K3WS4 (I-43m, cubic), point defect V_W^×, 32-atom host supercell
functional: r2SCAN-L
remark: doubtful: the average over energy may be far from the value at the Fermi level itself, and can even change the other way
average DOS within approximately ±0.4 eV of the Fermi level: 0.448 states/eV per atom

Ga2Al4As3Sb3 (P3m1, trigonal), point defect V_As^× (next to 4 Al), 48-atom host supercell
functional: r²SCAN
average outward displacement of the defect's nearest neighbors: -0.322 Å
max. displacement of host atoms: 1.017 Å

Hf2S3Se (P3m1, trigonal), point defect Ta_Hf (site 4 of 4), 1-in-12 replacement
functional: rVV10
remark: doubtful: the moment doesn't fit the electron count, so bands are partly filled on this k-mesh
net magnetic moment of the simulation cell (spin only): 0.588 μ_B
largest single-site spin moment (m_max): 0.203 μ_B

Ta4CrMo5C4N6 (P3m1, trigonal), closely spaced impurity pair
functional: HSE06
remark: doubtful: it includes the strain energy of another functional's geometry
pair association energy (negative favors association): -1.728 eV

FePtSb6 (C2/m)
functional: r²SCAN
unit-cell edge length a: 13.05 Å
unit-cell parameter b: 9.227 Å
c-axis lattice parameter: 9.242 Å

Ca4ZrPd5, slab cut parallel to the (110) plane, ~10 Å thick ({110} of the parent cubic lattice), outermost Ca replaced by Cd
functional: PBEsol
nearest-neighbor distance averaged over all atoms: 2.737 Å
separation of the outermost nuclei along the surface normal: 7.071 Å
distance from a substituted site to the nearest host atom in the film: 2.767 Å

AuCu5 (P-62m), neutral Cu vacancy (next to 3 Au and 9 Cu), 36-atom cell
functional: r²SCAN
average outward displacement of the defect's nearest neighbors: -0.018 Å
max. displacement of host atoms: 0.144 Å

dicobalt nitride (11-20) (P-31m, trigonal), t_film = 9.3 Å
functional: N12
average DOS within approximately ±0.2 eV of the Fermi level: 1.119 states/eV per atom
spin polarization near the Fermi level: -30.11 %
largest single-site spin moment (m_max): 0.818 μ_B

NiCu3 (P-6m2, hexagonal)
functional: EAM (force field)
atomic volume: 11.7 Å³ per atom

Ga3Al2P3Sb2 (11-20) (R3m, rhombohedral), t_film = 4.0 Å
functional: r²SCAN
γ_surf: 0.51 J/m^2

SrRuNiO6 (P312, trigonal), point defect Mn_Ru, x_Mn = 25%
functional: PBEsol
average DOS within approximately ±0.4 eV of the Fermi level: 0.470 states/eV per atom
spin polarization near the Fermi level: 39.59 %
net magnetic moment of the simulation cell (spin only): 6.937 μ_B
largest single-site spin moment (m_max): 1.585 μ_B

FeRh2Co (I-4m2, tetragonal), point defect V_Co^×, relative to the pure elements, supercell of 32 atoms
functional: MACE-MPA-0 (machine-learned potential)
energy of formation: 1.54 eV